When the point defect Sb_Se in 3R-indium(II) selenide (substitutional site 3a, coordination number 3 with In ligands, mean bond length at the site 2.65 Å) is calculated with HSE06, the distance from the Sb atom to its nearest neighbour, In (charge 0) is 2.76 Å, the displacement of the Sb atom from the lattice site (charge 0) is 0.32 Å, the distance from the Sb atom to its nearest neighbour, In (charge -1) is 2.76 Å and the displacement of the Sb atom from the lattice site (charge -1) is 0.41 Å.